First-principles data

According to r2SCAN+U, TiOsCl6 (space group Fdd2, #43) has a ΔHf of -1.19 eV/atom.

According to r2SCAN, Ba4Bi2InGaO12 (space group R-3, #148) has a ΔHf of -2.15 eV/atom.

According to r2SCAN, Ce2ZrO6 (space group P-3m1, #164) has a ΔHf of -3.68 eV/atom.

According to HSE06, Rb2Zn2O3 (space group P2_1/m, #11) has a ΔHf of -1.34 eV/atom.